Calculated properties

Li8O3S (space group Pm-3m) by DFT-LDA (remark: doubtful: the cell and its end members may not have kept one structure) => energy relative to the composition-weighted average of Li2O and Li2S in their Fm-3m forms 120.0 meV per atom